Calculated properties

Compound & Symmetry & System & Functional & Remark & Result \\
\hline
trigonal ordered CdS0.375Se0.625 & P3m1, #156 & As_Se defect (site 2 of 5), 1 in 15 & DFT (r2SCAN) & doubtful: the moment doesn't fit the electron count, so bands are partly filled on this k-mesh & calculated widest gap near the Fermi level 0.772 eV; calculated gap between filled and empty levels 0.000 eV \\
hexagonal MnIr3 & P-6m2, #187 & - & hybrid DFT (HSE06) & - & calculated band gap 0.00 eV \\
tetragonal TiTaGe & I4/mmm, #139 & (001) slab, 21.2 Å film & DFT (r2SCAN) & - & mean distance to the nearest neighbour 2.656 Å; distance between the film's outermost nuclei 18.61 Å; shortest distance between two atoms 2.613 Å \\
orthorhombic W4ReMo3Sn4 & Amm2, #38 & - & SevenNet-l3i5 (machine-learned potential) & - & bulk modulus 125 GPa \\
NbRuNiAl & F-43m & - & DFT (r2SCAN) & - & lattice constant a 6.080 Å; density 8.266 g/cm³; mean distance to the nearest neighbour 2.633 Å; shortest distance between two atoms 2.633 Å \\
tetragonal LaAgCuGe2 & I-4m2, #119 & neutral v_La defect, 25-atom cell & DFT (r2SCAN) & - & density of states within about 0.4 eV of the Fermi level 0.328 states/eV per atom \\
tetragonal ordered W0.75Mo0.25 & I4/mmm, #139 & (100) slab, 11.1 Å film & hybrid DFT (HSE06) & - & density of states within about 0.2 eV of the Fermi level 0.542 states/eV per atom \\
hexagonal NpPt3 & P63/mmc, #194 & neutral v_Np defect (site 1 of 2), 32-atom cell, Np-rich & MACE-MPA-0 (machine-learned potential) & - & formation energy 3.64 eV \\